Computed values

We ran r2SCAN meta-GGA on W5Ti (space group P-3m1) and found that its electron-phonon resistivity at 300 K is 5.7 uOhm cm.
When Sn2AuNi3 (space group P6/mmm) is calculated with GGA-PBEsol, the electron-phonon resistivity at 300 K is 10.2 uOhm cm.
When Ta2W2CN3 (space group Pmm2) is calculated with GGA-PBEsol, the electron-phonon resistivity at 300 K is 15.1 uOhm cm.
We ran GGA-PBEsol on AuPd2Zr (space group I4/mmm) and found that its electron-phonon resistivity at 300 K is 9.5 uOhm cm.
We ran r2SCAN meta-GGA on Ti3Ta3N4 (space group P4mm) and found that its electron-phonon resistivity at 300 K is 49.4 uOhm cm.
When CuRuZrSc (space group F-43m) (keeping the ScZrRuIr lattice) is calculated with GGA-PBEsol, the electron-phonon resistivity at 300 K is 22.0 uOhm cm.
When Zn2Sr (space group Cmmm) is calculated with GGA-PBEsol (remark: doubtful: the cell's symmetry or starting geometry may have kept it from a lower structure), the electron-phonon resistivity at 300 K is 18.1 uOhm cm.
We ran r2SCAN meta-GGA on NbW3C4 (space group P-6m2) and found that its electron-phonon resistivity at 300 K is 26.0 uOhm cm.
When HfTiMoCu (space group F-43m) is calculated with GGA-PBEsol, the electron-phonon resistivity at 300 K is 18.8 uOhm cm.
We ran GGA-PBEsol on MgCa5 (space group P-62m) (remark: doubtful) and found that its electron-phonon resistivity at 300 K is 47.7 uOhm cm.
When CuNiRuTa (space group Pmmm) is calculated with GGA-PBEsol, the electron-phonon resistivity at 300 K is 12.9 uOhm cm.
When MoNbTiSi (space group P4mm) (keeping the TiNbMoGa lattice) is calculated with r2SCAN meta-GGA, the electron-phonon resistivity at 300 K is 42.8 uOhm cm.
We ran r2SCAN meta-GGA on Zn4PtHf (space group P6/mmm) and found that its electron-phonon resistivity at 300 K is 16.7 uOhm cm.
When Al3AuY3Si2 (space group P-62m) is calculated with GGA-PBEsol, the electron-phonon resistivity at 300 K is 77.2 uOhm cm.
When La3Te2S (space group P-3m1) (at 6 GPa) is calculated with r2SCAN meta-GGA, the electron-phonon resistivity at 300 K is 33.6 uOhm cm.
When W3Mo2C5 (space group Amm2) is calculated with GGA-PBEsol, the electron-phonon resistivity at 300 K is 9.8 uOhm cm.
We ran GGA-PBEsol on PtScMg (space group Cmcm) and found that its electron-phonon resistivity at 300 K is 21.8 uOhm cm.
When AlAu5Mg (space group P4/mmm) is calculated with r2SCAN meta-GGA, the electron-phonon resistivity at 300 K is 8.5 uOhm cm.
We ran GGA-PBEsol on Y3AlN (space group Pm-3m) (+1.6% biaxial strain in the (111) plane, other dimensions held) and found that its electron-phonon resistivity at 300 K is 24.8 uOhm cm.
We ran GGA-PBEsol on ZrV2Mo3 (space group Cmmm) and found that its electron-phonon resistivity at 300 K is 13.6 uOhm cm.
We ran r2SCAN meta-GGA on Cu3Pd2Ba (space group P6/mmm) and found that its electron-phonon resistivity at 300 K is 11.1 uOhm cm.
When YNiGa2 (space group R-3m) (on the lattice of YNiSi2) is calculated with GGA-PBEsol, the electron-phonon resistivity at 300 K is 20.4 uOhm cm.
We ran GGA-PBEsol on Al8YSr3 (space group P3m1) and found that its electron-phonon resistivity at 300 K is 31.8 uOhm cm.
We ran GGA-PBEsol on WRh2Cu (space group I4/mmm) and found that its electron-phonon resistivity at 300 K is 9.3 uOhm cm.
We ran GGA-PBEsol on Zn2AuLaSi (space group Imm2) (keeping the LaAuZn2Ge lattice) and found that its electron-phonon resistivity at 300 K is 21.2 uOhm cm.
When Ta2Se (space group P4/nmm) is calculated with GGA-PBEsol, the electron-phonon resistivity at 300 K is 106.2 uOhm cm.
We ran GGA-PBEsol on Au3Zr (space group P6_3/mmc) and found that its electron-phonon resistivity at 300 K is 44.9 uOhm cm.
When TiTa2N3 (space group P-62c) is calculated with GGA-PBEsol, the electron-phonon resistivity at 300 K is 21.5 uOhm cm.
We ran GGA-PBEsol on AlTi4SiC2 (space group P-6m2) and found that its electron-phonon resistivity at 300 K is 18.4 uOhm cm.
When MoHfSi (space group P-62m) (keeping the TaMoSi lattice) is calculated with GGA-PBEsol, the electron-phonon resistivity at 300 K is 73.4 uOhm cm.
We ran GGA-PBEsol on W3VCN3 (space group P3m1) and found that its electron-phonon resistivity at 300 K is 37.8 uOhm cm.
We ran GGA-PBEsol on Nb2ZrN3 (space group R32) and found that its electron-phonon resistivity at 300 K is 31.6 uOhm cm.